Computed values

an extra Ag atom in OSG (SiCOH) with a methyl group on every Si (Fermi level at the middle of the band gap) was studied in HSE06 on r²SCAN geometries (remark: not checked against measurements; the glass is a bond-switching model), where its most stable charge state equals 1 e.

Substitutional O on the P site at a perfect screw dislocation in indium(III) phosphide (F-43m) (Burgers vector 1/2⟨110⟩, line along ⟨110⟩, core structure: glide set, reconstructed with a double period, one defect per 16.7 Å of line) was studied in HSE06 on r²SCAN geometries (remark: not checked against measurements), where its most stable charge state (at the core, Fermi level at mid-gap) equals 1 e, its most stable charge state (in the bulk, Fermi level at mid-gap) equals 1 e, its transition level above the bulk valence band (+1/-1, at the core) equals 0.91 eV and its transition level above the bulk valence band (+1/0, in the bulk) equals 1.14 eV.

an isolated In atom dissolved in compacted a-SiO₂ (Fermi level at the middle of the band gap) was studied in DD-PBE0 on r²SCAN geometries (remark: not checked against measurements; the glass is a bond-switching model), where its most stable charge state equals 1 e.

an extra K atom in amorphous Y2Si2O7 (Fermi level at mid-gap) was studied in r2SCAN (remark: not checked against measurements; a learned potential made the glass), where its most stable charge state equals 1 e.

an extra Cr atom in hydrogenated amorphous silicon carbonitride (SiCN:H) with 39% H (Fermi level at mid-gap) was studied in r2SCAN (remark: not checked against measurements; the glass is a bond-switching model; no lower charge was tried), where its most stable charge state equals 0.00 e.

Within HSE06 on r²SCAN geometries, an extra Ag atom in organosilicate glass (SiCOH) with CH2 as a quarter of its bridges (Fermi level at mid-gap) (remark: not checked against measurements; the glass is a bond-switching model) is found to have a most stable charge state of 1 e.

O substituting for Sb at the Ga core of a 90° Shockley partial in gallium antimonide (F-43m) (Burgers vector 1/6⟨112⟩, line along ⟨110⟩, glide plane (111), core structure: glide set, with the double-period reconstruction, one defect per 17.3 Å of line) was studied in HSE06 on r²SCAN geometries (remark: not checked against measurements; an electronic state is unsure), where its most stable charge state (at the core, Fermi level at mid-gap) equals 1 e, its most stable charge state (in the bulk, Fermi level at mid-gap) equals -1 e and its transition level above the bulk valence band (+1/-1, in the bulk) equals 0.39 eV.

Within PBEsol on r²SCAN geometries, interstitial In in amorphous Y₂O₃ (Fermi level at the middle of the band gap) (remark: not checked against measurements; a learned potential made the glass) is found to have a most stable charge state of 1 e.

Within PBEsol on r²SCAN geometries, an isolated Ga atom dissolved in compacted a-SiO₂ (Fermi level at the middle of the band gap) (remark: not checked against measurements; the glass is a bond-switching model) is found to have a most stable charge state of 1 e.

Within HSE06 on r²SCAN geometries, Ru interstitial at the perfect 60° dislocation in silicon (Fd-3m) (Burgers vector 1/2⟨110⟩, line along ⟨110⟩, glide plane (111), core structure: glide set, with a 5/7 ring and its core atoms paired along the line, one defect per 15.4 Å of line) (remark: not checked against measurements) is found to have a most stable charge state (at the core, Fermi level at mid-gap) of 0.00 e, a most stable charge state (in the bulk, Fermi level at mid-gap) of 0.00 e, a transition level above the bulk valence band (+1/0, in the bulk) of 0.12 eV and a transition level above the bulk valence band (0/-1, in the bulk) of 1.14 eV.

Within r²SCAN+rVV10 on r²SCAN geometries, interstitial Li in amorphous GeSe (Fermi level at the middle of the band gap) (remark: not checked against measurements; a learned potential made the glass) is found to have a most stable charge state of 1 e.

an extra Sn atom in amorphous HfO2 (Fermi level at mid-gap) was studied in r2SCAN (remark: not checked against measurements; a learned potential made the glass), where its most stable charge state equals 2 e.

interstitial Rh in amorphous GeSe₂ (Fermi level at the middle of the band gap) was studied in r2SCAN (remark: not checked against measurements; a learned potential made the glass; the guest binds to a flaw of the glass in some cells; an electronic state is unsure), where its most stable charge state equals 0.00 e.

an extra Ti atom in fluorosilicate glass (SiOF) with 7% F (Fermi level at mid-gap) was studied in PBEsol on r²SCAN geometries (remark: not checked against measurements; the glass is a bond-switching model), where its most stable charge state equals 1 e.

an extra Co atom in amorphous SiO2 of low density (Fermi level at mid-gap) was studied in r²SCAN+rVV10 on r²SCAN geometries (remark: not checked against measurements; the glass is a bond-switching model; a higher charge may be more stable), where its most stable charge state equals 1 e.